PtTeCl in P42/mmc | r²SCAN+rVV10 | formation energy per atom -0.57 eV atom⁻¹
RaSiP2O8 in C2/m | r2SCAN | formation energy per atom -2.81 eV atom⁻¹
AgMnTi2 in P4/mmm | r2SCAN | formation energy per atom -0.06 eV atom⁻¹
Cs7Cu6F19 in P21/c | r2SCAN | formation energy per atom -2.39 eV atom⁻¹
Ga5Ag12Sr2 in R-3m | r2SCAN | formation energy per atom -0.16 eV atom⁻¹
In2RhGd in Cmcm | r2SCAN | formation energy per atom -0.71 eV atom⁻¹
Pd2AsO6 in P4_2/mnm | r2SCAN | formation energy per atom -0.74 eV atom⁻¹
CsCO3 in P21/c | r2SCAN | formation energy per atom -1.53 eV atom⁻¹
WTa3Ti2 in P-1 | r2SCAN | formation energy per atom -0.01 eV atom⁻¹
U2Cu2As3O in P4/nmm | r2SCAN | formation energy per atom -1.24 eV atom⁻¹
In2Ba3Ge4 in C2/m | r2SCAN | formation energy per atom -0.59 eV atom⁻¹
Nb2Rb3S11 in P2_1/c | r²SCAN+rVV10 | formation energy per atom -1.01 eV atom⁻¹
NiScBC in P4/nmm | r2SCAN | formation energy per atom -0.64 eV atom⁻¹
YZrRu6B4 in Pmmm | r2SCAN | formation energy per atom -0.51 eV atom⁻¹
SrHgSiS4 in Ama2 | r²SCAN+rVV10 | formation energy per atom -1.17 eV atom⁻¹
K3Sc2MoO6 in C2/m | r²SCAN+U | formation energy per atom -2.71 eV atom⁻¹
Ag3Ba2Te4 in Cmce | r²SCAN+rVV10 | formation energy per atom -0.98 eV atom⁻¹
CoNi2Te3 in P2_1/m | r²SCAN+rVV10 | formation energy per atom -0.11 eV atom⁻¹
GaIn14Zn in Cmmm | r2SCAN | formation energy per atom 0.04 eV atom⁻¹
ordered AuIn0.5Ga0.5 in C2/m | r2SCAN | formation energy per atom -0.17 eV atom⁻¹
Zn2Mn in I4_1/amd | r2SCAN | formation energy per atom -0.09 eV atom⁻¹
AuIBr3 in P1 | r²SCAN+rVV10 | formation energy per atom -0.08 eV atom⁻¹
β-NiZrH in Cmcm | r2SCAN | formation energy per atom -0.46 eV atom⁻¹
CrRb2CsCl6 in P2_1/c | r²SCAN+U+rVV10 | formation energy per atom -1.93 eV atom⁻¹